DFT results

Calculations on the ligand transfer F* + SiCl4 → Cl* + SiFCl3, which hands Cl to a top In atom (originally bonded to 6 F; already with 2 Cl in place of as many F) on InF<sub>3</sub> surface with (01-12) orientation (1.17 nm² supercell) with r2SCAN+rVV10 (remark: the saddle covers only a later part of the step) yield a Bader charge of the reacting In atom at the transition state of 2.06 e, a Bader charge of the reacting F atom at the transition state of -0.87 e, a Bader charge of the reacting Si atom at the transition state of 3.06 e and a Bader charge of the reacting Cl atom at the transition state of -0.64 e.